DFT results

| crystal | symmetry | functional | remark | result |
|---|---|---|---|---|
| Dy3Pt7Ge4 | C2/m | r2SCAN | 4f moments left out | total magnetic moment per atom 0.00 μ_B/atom |
| BeCd3S8 | R3 | r2SCAN | - | ρ_calc 4.11 g/cm3; energy above the convex hull of competing phases 140 meV/atom; cohesive energy (E_coh) 3.02 eV/atom |
| Bi4Pt3 | P-3m1 | r2SCAN+D4 | - | ρ_calc 13.77 g/cm3; N(E_F) 0.497 per eV per atom |
| Pt2NiFe3 | C2/m | r2SCAN | - | formation enthalpy -0.21 eV/atom |
| Al3Mg8Cu4SiSe16 | P1 | r2SCANh | - | formation enthalpy -1.05 eV/atom |
| Si5O4Se6 | I-4 | r2SCAN | - | ρ_calc 2.69 g/cm3; energy above the convex hull of competing phases 56 meV/atom; cohesive energy (E_coh) 4.79 eV/atom |
| Rb2MgCl4 | I4/mmm | HSE06 | - | calculated VBM–CBM gap 6.37 eV |
| MoO2 | R3m | r2SCAN+rVV10 | - | total magnetic moment per atom 0.00 μ_B/atom |